Simulation summary

| compound | system | theory | remark | result |
|---|---|---|---|---|
| amorphous InGaZnO4 of low density (5.24 g/cm³) | O atom (bonded to 3 In and 1 Ga; 2.48 Å from the defect) at an O vacancy holding one H (charge -1; as H on metal; the missing O was bonded to 1 In, 1 Ga and 1 Zn; nearest metals Ga at 1.5 Å, Zn at 1.7 Å, In at 2.3 Å, Zn at 3.0 Å and Zn at 3.3 Å) | r2SCAN meta-GGA | such values missed their lab check; a learned potential made the glass; it may ionize in a larger cell; metals trap two of the electrons, and in HSE06 such forms are almost never as stable as charge +1 | ¹⁷O quadrupolar coupling constant C_Q -3.39 MHz; quadrupolar asymmetry parameter ηQ 0.46 |
| a-Ga-Zn-O (cation ratio Ga:Zn = 5:1) | O atom (bonded to 2 Ga and 1 Zn; 3.92 Å from the defect) at interstitial H (charge +1; as a hydroxyl; nearest metals Ga at 2.3 Å, Ga at 2.5 Å, Zn at 2.6 Å, Ga at 2.6 Å and Zn at 3.1 Å) | r2SCAN meta-GGA | such values missed their lab check; a learned potential made the glass | ¹⁷O quadrupolar coupling constant C_Q 5.14 MHz; quadrupolar asymmetry parameter ηQ 0.35 |
| amorphous In-Ga oxide (In:Ga = 1:2) | O atom (bonded to 1 In and 3 Ga; 3.86 Å from the defect) at an O vacancy holding two H (charge 0; as two H on metals; the missing O was bonded to 2 In and 1 Ga; nearest metals Ga at 1.9 Å, Ga at 2.7 Å, In at 2.9 Å, Ga at 3.2 Å and In at 3.3 Å) | HSE06 on r²SCAN geometries | such values missed their lab check; a learned potential made the glass | ¹⁷O quadrupolar coupling constant C_Q -2.83 MHz |
| amorphous In-Ga oxide (In:Ga = 1:1) | O atom (bonded to 3 In and 1 Ga at 1.99 to 2.38 Å), defect-free, quenched sample 8 | LAK on r²SCAN geometries | such values missed their lab check; a learned potential made the glass | ¹⁷O quadrupolar coupling constant C_Q 1.30 MHz |
| a-In-Ga-O (cation ratio In:Ga = 1:5) | O atom (bonded to 2 Ga; to 1 In and 2 Ga without the defect; 3.63 Å from the defect) at interstitial H (charge -1; as a hydroxyl; nearest metals Ga at 2.5 Å, Ga at 2.6 Å, Ga at 2.8 Å, Ga at 3.0 Å and Ga at 3.2 Å) | HSE06 on r²SCAN geometries | such values missed their lab check; a learned potential made the glass; metals trap two of the electrons, and in HSE06 such forms are almost never as stable as charge +1; includes a lasting rearrangement of the glass; the sign means little, as η is near 1 | ¹⁷O quadrupolar coupling constant C_Q -4.49 MHz |
| non-crystalline In–Ga–Zn oxide with [In]:[Ga]:[Zn] = 1:4:1 | O atom (bonded to 3 Ga; 3.58 Å from the defect) at interstitial H (charge -1; as a hydroxyl; nearest metals Ga at 2.5 Å, Zn at 2.7 Å, In at 2.7 Å, Ga at 3.0 Å and In at 3.0 Å) | LAK on r²SCAN geometries | such values missed their lab check; a learned potential made the glass; it may ionize in a larger cell; metals trap two of the electrons, and in HSE06 such forms are almost never as stable as charge +1; includes a lasting rearrangement of the glass | ¹⁷O quadrupolar coupling constant C_Q 5.41 MHz |
| amorphous Ga-Zn oxide (Ga:Zn = 1:1) | O atom (bonded to 2 Ga and 1 Zn; 2.67 Å from the defect) at an O vacancy (charge 0; the missing O was bonded to 1 Ga and 3 Zn; nearest metals Zn at 1.5 Å, Zn at 1.6 Å, Zn at 1.9 Å, Ga at 1.9 Å and Zn at 3.7 Å) | LAK on r²SCAN geometries | such values missed their lab check; a learned potential made the glass | ¹⁷O quadrupolar coupling constant C_Q 4.56 MHz |
| amorphous Ga-Zn oxide (Ga:Zn = 2:1) | O atom (neighbours Ga at 1.97 Å (which has 4 O), Zn at 1.97 Å (4 O), Zn at 2.10 Å (4 O), Zn at 2.11 Å (4 O); 3.89 Å from the defect) at an O vacancy (charge 0; the missing O was bonded to 3 Ga; nearest metals Ga at 1.6 Å, Ga at 1.7 Å, Zn at 3.4 Å, Zn at 3.4 Å and Ga at 3.5 Å) | HSE06 on r²SCAN geometries | such values missed their lab check; a learned potential made the glass; includes a lasting rearrangement of the glass; the sign means little, as η is near 1 | ¹⁷O quadrupolar coupling constant C_Q 3.62 MHz; quadrupolar asymmetry parameter ηQ 0.97 |
| non-crystalline In–Ga–Zn oxide with [In]:[Ga]:[Zn] = 2:1:3 | O atom (bonded to 2 In and 2 Zn; 3.86 Å from the defect) at two interstitial H from a split H2 (charge 0; as one H on metal and a hydroxyl; the metals nearest to either H are Zn at 1.7 Å, Zn at 1.8 Å, Zn at 2.2 Å, In at 2.6 Å and In at 2.8 Å) | LAK on r²SCAN geometries | such values missed their lab check; a learned potential made the glass | ¹⁷O quadrupolar coupling constant C_Q -2.05 MHz |
| non-crystalline In–Ga–Zn oxide with [In]:[Ga]:[Zn] = 3:2:1 | O atom (neighbours Ga at 1.85 Å (which has 4 O), Ga at 2.00 Å (4 O), In at 2.21 Å (6 O), In at 2.32 Å (5 O); 3.21 Å from the defect) at interstitial H (charge -1; as H on metal; nearest metals In at 1.8 Å, In at 1.9 Å, Ga at 2.9 Å, Ga at 3.0 Å and Ga at 3.1 Å) | r2SCAN meta-GGA | such values missed their lab check; a learned potential made the glass; usually not the lowest form at this charge; includes a lasting rearrangement of the glass | ¹⁷O quadrupolar coupling constant C_Q -2.50 MHz; quadrupolar asymmetry parameter ηQ 0.37 |
| a-In-Zn-O (cation ratio In:Zn = 1:3) | O atom (bonded to 2 In and 2 Zn; 2.61 Å from the defect) at an O vacancy holding one H (charge -1; as H on metal; the missing O was bonded to 1 In and 3 Zn; nearest metals Zn at 1.3 Å, In at 2.0 Å, Zn at 2.1 Å, Zn at 2.3 Å and Zn at 3.1 Å) | r2SCAN meta-GGA | such values missed their lab check; a learned potential made the glass; it may ionize in a larger cell; metals trap two of the electrons, and in HSE06 such forms are almost never as stable as charge +1 | ¹⁷O quadrupolar coupling constant C_Q -2.45 MHz; quadrupolar asymmetry parameter ηQ 0.63 |
| a-Ga-Zn-O (cation ratio Ga:Zn = 1:5) | O atom (bonded to 1 Ga and 3 Zn at 1.94 to 2.14 Å), pristine, quenched model 6 | LAK on r²SCAN geometries | such values missed their lab check; a learned potential made the glass | ¹⁷O quadrupolar coupling constant C_Q 2.09 MHz |
| a-In-Zn-O (cation ratio In:Zn = 2:1) | O atom (bonded to 1 In and 2 Zn; 3.16 Å from the defect) at an O vacancy holding one H (charge +1; as H on metal; the missing O was bonded to 3 In and 1 Zn; nearest metals In at 2.0 Å, Zn at 2.2 Å, In at 2.2 Å, In at 2.7 Å and Zn at 3.3 Å) | HSE06 on r²SCAN geometries | such values missed their lab check; a learned potential made the glass | ¹⁷O quadrupolar coupling constant C_Q -2.08 MHz |